First-principles data

Within DFT-PBE, a thin (0001)-oriented layer of Ti (~12 Å thick, outermost Ti replaced by Zr) is found to have a work function φ of 2.86 eV. The (010) surface plane of orthorhombic PdNiGe (Amm2) (film 5.5 angstroms in thickness) was studied in DFT-PBE, where its work function φ equals 4.61 eV. Within RPBE, the (001) surface plane of cubic ReSTe (F-43m) (film 15.3 angstroms in thickness) is found to have a work function φ of 4.61 eV. Within PBE+rVV10L, a two-dimensional (2D) nanosheet of monoclinic ordered HfS0.5SeTe0.5 (Pm) (1 ML) (remark: doubtful) is found to have a work function φ of 4.85 eV. The (10-10) surface plane of alpha-Co (film 13.0 angstroms in thickness) was studied in DFT-PBE, where its work function φ equals 4.71 eV. In the lab, Co (hcp, P63/mmc) shows a work function of 5 eV. Within DFT-PBEsol, the (001) surface plane of monoclinic PdNiSi2 (P2_1) (film 13.9 angstroms in thickness) is found to have a work function φ of 4.75 eV. Within DFT-r2SCAN, a two-dimensional (2D) nanosheet of monoclinic TiSn2Se6 (C2/m) (2L) is found to have a work function φ of 5.82 eV. Within DFT-PBE, the (100) surface plane of orthorhombic ordered PdGe0.5Si0.5 (Pmn2_1) (film 7.0 angstroms in thickness) is found to have a work function φ of 4.38 eV. Within DFT-PBEsol, the (11-20) surface plane of rhombohedral ZnAl3C3 (R3m) (film 8.4 angstroms in thickness) is found to have a work function φ of 4.90 eV. The (0001) surface of Ag3As (P63/mmc) (7.2 Å film) was studied in DFT-r2SCAN, where its work function φ equals 4.71 eV. Within DFT (LDA), a two-dimensional (2D) nanosheet of trigonal PbSnSe3 (P3m1) (1 ML) (remark: doubtful) is found to have a work function φ of 5.74 eV. Within DFT-r2SCAN, the (101) surface of Na2Zn (I4/mcm) (6.7 Å film) is found to have a work function φ of 2.80 eV. Within DFT-PBEsol, the (010) surface plane of monoclinic ordered CoSi0.25Ge0.75 (Cm) (film 5.5 angstroms in thickness) is found to have a work function φ of 4.82 eV. Within DFT-r2SCAN, the (111) surface plane of L12 LuGa3 (film 12.0 angstroms in thickness) (remark: doubtful) is found to have a work function φ of 4.13 eV. Within RPBE, the (100) surface of FeNiB2 (Pmn21) (6.1 Å film) (remark: doubtful) is found to have a work function φ of 4.92 eV. Within rev-vdW-DF2, the (100) surface plane of orthorhombic ordered PtGe0.5Si0.5 (Pmma) (film 4.9 angstroms in thickness) is found to have a work function φ of 5.14 eV.